DFT results

compound & system & method & remark & result \\
\hline
bilayer of BiTeBr (Te-Bi-Br from the bottom) in AbC AcB stacking & stacking written from the bottom layer up, anion sites capitalized & HSE06-D3(BJ) on r2SCAN+rVV10 geometries & not checked against measurements & change in electrostatic potential from the bottom vacuum to the top vacuum -1709.5 mV \\
bilayer of ZrSSe (S-Zr-Se from the bottom) on ZrSe₂ in AbC AcB stacking & stacking order: bottom → top, anions: uppercase, in-plane lattices: strained to match & rev-vdW-DF2 & not checked against measurements & change in electrostatic potential from the bottom vacuum to the top vacuum 6.6 mV; rigid-layer shear (C) mode frequency 13.9 cm-1; rigid-layer compressional mode frequency 32.9 cm-1 \\
CdI₂-type ZnBr₂ on ZrS₂ in antiparallel AbC AcB stacking & stacking order: bottom → top, anions: uppercase, in-plane lattices: strained to match & rev-vdW-DF2 & not checked against measurements & change in electrostatic potential from the bottom vacuum to the top vacuum 117.1 mV; rigid-layer shear (C) mode frequency 16.6 cm-1; rigid-layer compressional mode frequency 34.4 cm-1 \\
bilayer WSSe with the S–S interface (Se–W–S/S–W–Se) and AbA BcB stacking & ε_biaxial = +4%, registry given bottom first, anions in caps & optB86b-vdW & not checked against measurements & change in electrostatic potential from the bottom vacuum to the top vacuum -79.3 mV; rigid-layer shear (C) mode frequency 16.6 cm-1; rigid-layer compressional mode frequency 28.3 cm-1; VB1–VB2 splitting at K 84 meV; site-averaged interlayer electrostatic potential difference φ_upper − φ_lower -79.2 mV \\
a bilayer of α-In2Se3-type In2Te3 (fourfold side down) in AbBcA CaAbC stacking & sites lettered from the bottom, anions in capitals & rev-vdW-DF2 & not checked against measurements; rough, as the gap is nearly or fully closed; a layer's own planes slip at some shifts, so it may keep its form only by symmetry & change in electrostatic potential from the bottom vacuum to the top vacuum -1357.0 mV; rigid-layer shear (C) mode frequency 10.2 cm-1; rigid-layer compressional mode frequency 19.0 cm-1 \\
bilayer of H-MoSTe (S-Mo-Te from the bottom) midway between AbA BcB and AbA CaC stacking & stacking written from the bottom layer up, anion sites capitalized & rev-vdW-DF2 & not checked against measurements; rough, as the gap is nearly or fully closed & change in electrostatic potential from the bottom vacuum to the top vacuum 2548.4 mV \\